Computed values

the SnSSe-on-GaSe heterobilayer in the AbbA CbA stacking, SnSSe planes Se-Sn-S bottom to top (site letters run upward, cations lowercase and anions uppercase, layers constrained to equal in-plane lattice constants) was studied in rev-vdW-DF2 with spin-orbit coupling (remark: not checked against measurements), where its VB maximum position w.r.t. the vacuum above the slab (at 0.21 of the Γ→K segment) equals -6.243 eV, its contribution of layer 1 from the bottom to the valence band maximum equals 81 %, its contribution of layer 2 from the bottom to the valence band maximum equals 19 %, its EC(M) − E_vac,top equals -5.660 eV, its projected weight of the lowest-energy conduction band state on layer 1 from the bottom equals 4 % and its projected weight of the lowest-energy conduction band state on layer 2 from the bottom equals 96 %.
a bilayer of GaSe-type In2SSe (S-In-In-Se from the bottom) in AbbA BaaB stacking (sites lettered from the bottom, anions in capitals) was studied in DFT-LDA (remark: not checked against measurements), where its VBM energy with the top-side vacuum level set to zero equals -5.871 eV and its CBM vs. vacuum (top surface) equals -4.644 eV.
Within rev-vdW-DF2 with spin-orbit coupling, a stack of two α-In2Se3-type In2Te3 quintuple layers in the AbBcA BaCcB configuration with their tetrahedrally coordinated sides at the outer surfaces (anion positions in capital letters, lowest atomic plane first) (remark: not checked against measurements; a layer's own planes slip at some shifts, so it may keep its form only by symmetry) is found to have a Γ-point valence band edge referenced to the upper vacuum level of -4.569 eV, a contribution of layer 1 from the bottom to the valence band maximum of 69 %, a contribution of layer 2 from the bottom to the valence band maximum of 31 %, an E_CBM at Γ w.r.t. the vacuum above the top surface of -4.337 eV, a projected weight of the lowest-energy conduction band state on layer 1 from the bottom of 48 % and a projected weight of the lowest-energy conduction band state on layer 2 from the bottom of 52 %.
Within r2SCAN+rVV10, a bilayer of H-MoSeTe (Se-Mo-Te from the bottom) in AbA BaB stacking (anion positions in capital letters, lowest atomic plane first) (remark: not checked against measurements) is found to have a Γ-point valence band edge referenced to the upper vacuum level of -4.321 eV, a contribution of layer 1 from the bottom to the valence band maximum of 84 %, a contribution of layer 2 from the bottom to the valence band maximum of 16 %, a K-point conduction-band minimum (CBM) measured from the upper-surface vacuum level of -3.574 eV, a projected weight of the lowest-energy conduction band state on layer 1 from the bottom of 0.00 % and a projected weight of the lowest-energy conduction band state on layer 2 from the bottom of 100 %.